{"compound": "TaVAsP", "space_group": "Imm2", "method": "LDA", "mean density of states in a window of roughly ±0.2 eV centred on EF [states/eV per atom]": 0.205, "average Fermi velocity [10⁵ m/s]": 2.785}
{"compound": "ScTe", "space_group": "P4/nmm", "method": "r²SCAN", "mean density of states in a window of roughly ±0.2 eV centred on EF [states/eV per atom]": 0.610, "average Fermi velocity [10⁵ m/s]": 3.879, "orientationally averaged unscreened plasma frequency [eV]": 3.328, "basal-plane Drude plasma energy ħω_p [eV]": 3.976, "c-axis Drude plasma frequency [eV]": 1.273, "ρ × λ (directional average) [10⁻¹⁶ Ω m²]": 19.62}
{"compound": "W6SiAs", "space_group": "Pm-3", "system": "constrained to the V6SiAs lattice", "method": "HSE", "mean density of states in a window of roughly ±0.2 eV centred on EF [states/eV per atom]": 0.305}
{"compound": "HfTiIr2Cu2Ga2", "space_group": "P-4m2", "method": "GGA-PBEsol", "mean density of states in a window of roughly ±0.2 eV centred on EF [states/eV per atom]": 0.677, "Voigt–Reuss–Hill shear modulus [GPa]": 31.72, "Young's modulus (Voigt–Reuss–Hill average) [GPa]": 90.18, "C11 [GPa]": 262.0, "C12 [GPa]": 122.8, "C13 [GPa]": 188.7}
{"compound": "CaLa2Ir", "space_group": "R-3m", "method": "r2SCAN+rVV10", "mean density of states in a window of roughly ±0.2 eV centred on EF [states/eV per atom]": 0.904, "average Fermi velocity [10⁵ m/s]": 3.363}
{"compound": "Lu3SnC", "space_group": "Pm-3m", "system": "constrained to the Sc3SnC lattice", "method": "GGA-PBEsol", "mean density of states in a window of roughly ±0.2 eV centred on EF [states/eV per atom]": 0.333, "orientationally averaged unscreened plasma frequency [eV]": 3.662, "ρ × λ (directional average) [10⁻¹⁶ Ω m²]": 19.55}
{"compound": "Sc4Mo2AsTe", "space_group": "Cmmm", "method": "HISS", "mean density of states in a window of roughly ±0.2 eV centred on EF [states/eV per atom]": 0.851}
{"compound": "PtCd2In", "space_group": "P4/mmm", "method": "r²SCAN", "mean density of states in a window of roughly ±0.2 eV centred on EF [states/eV per atom]": 0.290, "average Fermi velocity [10⁵ m/s]": 11.55, "orientationally averaged unscreened plasma frequency [eV]": 7.837, "basal-plane Drude plasma energy ħω_p [eV]": 7.958, "c-axis Drude plasma frequency [eV]": 7.591, "ρ × λ (directional average) [10⁻¹⁶ Ω m²]": 10.28}
{"compound": "Pt3TeS2Se3", "space_group": "Cm", "system": "-1% strain applied along the [010] axis", "method": "vdW-DF-cx", "mean density of states in a window of roughly ±0.2 eV centred on EF [states/eV per atom]": 0.141}
{"compound": "Ag2ZnAsS4", "space_group": "I-42m", "system": "constrained to the Cu2ZnAsS4 lattice", "method": "r²SCAN", "mean density of states in a window of roughly ±0.2 eV centred on EF [states/eV per atom]": 0.272}
{"compound": "InNi2Si2", "space_group": "I4/mmm", "method": "SCAN", "mean density of states in a window of roughly ±0.2 eV centred on EF [states/eV per atom]": 0.449}
{"compound": "PtRhSi", "space_group": "F-43m", "method": "r²SCAN", "mean density of states in a window of roughly ±0.2 eV centred on EF [states/eV per atom]": 0.317, "average Fermi velocity [10⁵ m/s]": 9.303, "orientationally averaged unscreened plasma frequency [eV]": 7.169, "ρ × λ (directional average) [10⁻¹⁶ Ω m²]": 9.438}
{"compound": "Ir4RhAl5", "space_group": "P4/m", "method": "GGA-PBEsol", "mean density of states in a window of roughly ±0.2 eV centred on EF [states/eV per atom]": 0.286, "Voigt–Reuss–Hill shear modulus [GPa]": 115.6, "Young's modulus (Voigt–Reuss–Hill average) [GPa]": 298.9, "C11 [GPa]": 389.6, "C12 [GPa]": 154.7, "C13 [GPa]": 173.5}
{"compound": "L12 Pt3Cd", "system": "constrained to the Pt3In lattice", "method": "r²SCAN", "mean density of states in a window of roughly ±0.2 eV centred on EF [states/eV per atom]": 0.893, "average Fermi velocity [10⁵ m/s]": 4.467}
{"compound": "orthorhombic Cu3Ge", "system": "-1.5% (001) biaxial strain", "method": "HSE", "mean density of states in a window of roughly ±0.2 eV centred on EF [states/eV per atom]": 0.220, "energy relative to the unstrained structure [meV per atom]": 3.352, "average in-plane stress (tensile positive) [GPa]": -2.852}
{"compound": "Ni2CoIn3", "space_group": "Cmmm", "method": "r2SCAN+rVV10", "mean density of states in a window of roughly ±0.2 eV centred on EF [states/eV per atom]": 0.558}
{"compound": "MoP", "space_group": "P6_3/mmc", "method": "GGA-PBEsol", "mean density of states in a window of roughly ±0.2 eV centred on EF [states/eV per atom]": 0.428, "average Fermi velocity [10⁵ m/s]": 5.944, "Voigt–Reuss–Hill shear modulus [GPa]": 155.8, "Young's modulus (Voigt–Reuss–Hill average) [GPa]": 383.2, "energy per atom referenced to the WC-type structure [meV per atom]": 57.25, "ν_VRH": 0.230}
{"compound": "VRu", "space_group": "P4/mmm", "method": "WC+SOC", "mean density of states in a window of roughly ±0.2 eV centred on EF [states/eV per atom]": 1.645, "average Fermi velocity [10⁵ m/s]": 2.951}
{"compound": "NbWCN", "space_group": "Pmn2_1", "method": "OFR2", "mean density of states in a window of roughly ±0.2 eV centred on EF [states/eV per atom]": 0.122}
{"compound": "CdSn3Se4", "space_group": "P4/mmm", "method": "LDA", "mean density of states in a window of roughly ±0.2 eV centred on EF [states/eV per atom]": 0.119}
{"compound": "ThSiSe", "space_group": "I4/mmm", "method": "HSE12s", "mean density of states in a window of roughly ±0.2 eV centred on EF [states/eV per atom]": 0.083}
{"compound": "TiZnBi", "space_group": "I4/mmm", "system": "under +1.8% shear between [110] and [001]", "method": "r²SCAN", "mean density of states in a window of roughly ±0.2 eV centred on EF [states/eV per atom]": 0.567, "energy relative to the unstrained structure [meV per atom]": 0.946, "τ [GPa]": 0.824}
{"compound": "Ag2Zn3", "space_group": "R-3m", "method": "HISS", "mean density of states in a window of roughly ±0.2 eV centred on EF [states/eV per atom]": 0.185}
{"compound": "BaCaAu2Zn2", "space_group": "P-3m1", "method": "LDA", "mean density of states in a window of roughly ±0.2 eV centred on EF [states/eV per atom]": 0.598}
{"compound": "ScSn", "space_group": "Cmcm", "method": "MGGAC", "mean density of states in a window of roughly ±0.2 eV centred on EF [states/eV per atom]": 0.518, "average Fermi velocity [10⁵ m/s]": 4.726}
{"compound": "ZrAgIn2", "space_group": "P4/mmm", "method": "vdW-DF-cx", "mean density of states in a window of roughly ±0.2 eV centred on EF [states/eV per atom]": 0.394, "average Fermi velocity [10⁵ m/s]": 5.696}
{"compound": "ZnLaNi2As2", "space_group": "P-3m1", "method": "HISS", "mean density of states in a window of roughly ±0.2 eV centred on EF [states/eV per atom]": 0.389}
{"compound": "PdAuSn2", "space_group": "P-3m1", "method": "LDA", "mean density of states in a window of roughly ±0.2 eV centred on EF [states/eV per atom]": 0.343}
{"compound": "Ti2In2N", "space_group": "R-3m", "method": "HSE", "mean density of states in a window of roughly ±0.2 eV centred on EF [states/eV per atom]": 0.405}
{"compound": "CaAlSi", "space_group": "Imma", "method": "SG4", "mean density of states in a window of roughly ±0.2 eV centred on EF [states/eV per atom]": 0.376}
{"compound": "Rb2TaCl6", "space_group": "Fm-3m", "method": "HSE", "mean density of states in a window of roughly ±0.2 eV centred on EF [states/eV per atom]": 1.003}
{"compound": "VRuF6", "space_group": "R-3", "method": "AM05", "mean density of states in a window of roughly ±0.2 eV centred on EF [states/eV per atom]": 0.647, "electron spin polarization in an energy window around EF [%]": 99.95, "maximum local spin moment [Bohr magnetons]": 1.675}